A neutral Mn monovacancy in Fe8 Mn3 Si5 (Pm-3m, #221) (Mn-rich chemical potentials) was studied in DFT (r2SCAN) (remark: ends as Fe on Mn's site beside a vacancy of Fe), where its ΔEf without atomic relaxation equals 2.17 eV and its change in total magnetization equals 7.3 μB.
Within DFT (r2SCAN), the Ga–S antisite pair in hexagonal Ga2S3 (charge: 0) (remark: ends as another defect, in which an exchanged atom lies far from the site that it was given) is found to have an E_f (close antisite pair) of 4.06 eV.
Interstitial H in pyrochlore La2Hf2O7 (Fd-3m) was studied in DD-RSH-CAM, where its (+/-) thermodynamic transition level above the valence band edge equals 4.56 eV and its (+/-) thermodynamic transition level below the conduction band edge equals 2.64 eV.
Within DD-RSH-CAM, a Li substitutional on Sr in Ga1 O5 Sc1 Sr2 (Ima2, #46) (remark: further charges may be stable) is found to have a (0/-) thermodynamic transition level above the valence band edge of 1.46 eV and a (0/-) thermodynamic transition level below the conduction band edge of 4.54 eV.
the Mg1 S3 Zn2 (100) surface (Imm2, #44) (Mg1 S3 Zn2 termination above Mg1 S3 Zn2, from the bulk band edges) was studied in hybrid DFT (HSE06), where its E_vac − E_VBM equals 6.88 eV.
Within hybrid DFT (HSE06), a C–Sn defect pair (C_O–Sn_Hf) in monoclinic HfO2 (P21/c, #14) (remark: some electrons of C_O–Sn_Hf(-4) may be the host's own) is found to have a (2-/4-) thermodynamic transition level above the valence band edge of 5.57 eV and a (2-/4-) thermodynamic transition level below the conduction band edge of 0.12 eV.
the ordered Mg0.25Hg0.25Zn0.5Se (001) surface (I-42m, #121) (half a plane of Zn termination above 2 Se) was studied in r2SCAN+rVV10, where its E_surf equals 0.63 J m-2.
the Hg3 Zr1 (110) surface (Pm-3m, #221) (2 Hg termination above ZrHg and, on the other side, ZrHg termination above 2 Hg) was studied in DFT (r2SCAN), where its average surface energy equals 1.11 J m-2 and its average isotropic surface stress (positive = tensile) equals 0.8 N/m.
Interstitial H in MgSiAsP (I212121) was studied in hybrid DFT (HSE06), where its (+/-) thermodynamic transition level above the valence band edge equals 1.38 eV and its (+/-) thermodynamic transition level below the conduction band edge equals 0.51 eV.
Within hybrid DFT (HSE06), the (001) surface of Ag2MgSnSe4 (I-42m) (ending in half a plane of Ag over 2 Se, from the bulk band edges) is found to have an E_vac − E_VBM of 5.57 eV.
Within r2SCAN+rVV10 with HSE06 band edges, a F substitutional on Te in Mg2 Na14 Te9 (P-3, #147) (6g site at (0.05, 0.69, 0.66), under growth conditions most favorable to the defect) is found to have a defect formation energy at mid-gap of 1.31 eV.
the Bi6 O16 S2 Zn1 (100) surface (C2, #5) (O termination above O) was studied in DFT (r2SCAN), where its E_surf equals 0.49 J m-2.
Within r2SCAN+rVV10 with HSE06 band edges, a N substitutional on O in O5 Pd1 Se2 (C2/c, #15) (Wyckoff site 8f, x = 0.13, y = 0.23, z = 0.51) is found to have a (0/-) thermodynamic transition level above the valence band edge of 1.52 eV and a (0/-) thermodynamic transition level below the conduction band edge of 1.34 eV.
the Al1 Ga1 O3 (0001) surface (R32, #155) (Ga termination above 3 O, from the bulk band edges) was studied in DFT (r2SCAN), where its CBM depth below vacuum equals 2.00 eV.
Within r2SCAN with HSE06 band edges, a Ba antisite on the La site in CaFe2O4-type BaLa2O4 (crystallographic site 4c, frac. coords. [0.08, 0.25, 0.39]) is found to have an E_ZPL (electron capture, initial charge 0) of 3.72 eV, a dFC (electron capture, initial charge state 0) of 0.86 eV, an average phonon energy ⟨ħω⟩ for electron trapping at a defect of charge 0 of 41 meV, a lower limit of the Huang-Rhys parameter for electron capture at q = 0 of 21.1, a classical electron capture barrier for charge state 0 of 2.39 eV and an Eem (radiative e⁻ capture, initial charge 0) of 2.87 eV.
Within r2SCAN+rVV10 with HSE06 band edges, F on Te's site in HgZnTe2 (P-4m2) (in the growth that favours it most) is found to have a defect formation energy at the valence band maximum (q = +1) of 0.93 eV, a defect formation energy at the valence band maximum (q = -1) of 1.90 eV, a defect formation energy at the valence band maximum (q = -2) of 3.46 eV and a defect formation energy at the valence band maximum (q = -3) of 4.27 eV.
Within r2SCAN+rVV10 with HSE06 band edges, La on Hg's site in beta-HgS (F-43m) (in the growth that favours it most) is found to have a defect formation energy at mid-gap of 0.69 eV.
N on O's site in BaLa2In2O7 (P42/mnm) (site 8h at 0 0.5 0.11) was studied in hybrid DFT (HSE06) (remark: further charges may be stable), where its (3+/+) thermodynamic transition level above the valence band edge equals 1.20 eV, its (3+/+) thermodynamic transition level below the conduction band edge equals 2.88 eV, its (+/0) thermodynamic transition level above the valence band edge equals 1.34 eV, its (+/0) thermodynamic transition level below the conduction band edge equals 2.74 eV, its (0/-) thermodynamic transition level above the valence band edge equals 1.59 eV and its (0/-) thermodynamic transition level below the conduction band edge equals 2.49 eV.
the Ba1 Co1 Ge2 Rh1 (001) surface (I-4m2, #119) (half a plane of Ba termination above Ge) was studied in DFT (r2SCAN), where its tensile surface stress τ averaged over in-plane directions equals 0.9 N/m.
Within hybrid DFT (HSE06), the Na2 O3 Sn1 (13-3) surface (C2/c, #15) (O termination above Na2SnO, from the bulk band edges) is found to have a CBM depth below vacuum of 2.04 eV.
Within r2SCAN+rVV10, the ordered CuGaTe1.5Se0.5 (11-1) surface (C2, #5) (CuGaTeSe termination above GaTe and, on the other side, CuTe termination above GaTe) is found to have an average surface energy of 0.51 J m-2 and an average isotropic surface stress (positive = tensile) of 0.4 N/m.
S on O's site in Ta2O5 (Cm) (site 2a at 0.59 0 0.37) was studied in hybrid DFT (HSE06) (remark: further charges may be stable), where its (4+/0) thermodynamic transition level above the valence band edge equals 2.22 eV and its (4+/0) thermodynamic transition level below the conduction band edge equals 2.41 eV.
A Dy substitutional on Mg in majindeite (Mg2Mo3O8) (2b position, (x, y, z) = (1/3, 2/3, 0.44), growth chemical potentials giving the defect its lowest E_form) was studied in r2SCAN with HSE06 band edges (remark: further charges may be stable), where its defect formation energy at the valence band maximum (q = +1) equals -0.74 eV.
the ordered Cu2Hg0.6Zn0.4SnS4 (001) surface (C2, #5) (half a plane of Hg termination above S, Cu, S, Sn, S, Cu, S, Hg, S, Cu, S, Sn and S, from the bulk band edges) was studied in hybrid DFT (HSE06), where its E_vac − E_VBM equals 5.50 eV.